Calculated properties

With r²SCAN+rVV10, we obtain for one Ir atom on free-standing monolayer 1H-WS2 with a vacancy of one W and three of its S neighbours (cut from the upper face) (remark: not checked against measurements; the atom falls into the opening, which then holds it; leaving the opening costs more) a through-layer migration barrier for an atom landing on the upper face, relative to its landing site of 0.00 eV and a permeation barrier through the sheet from the lower side, relative to the adsorption site where the atom lands of 0.00 eV.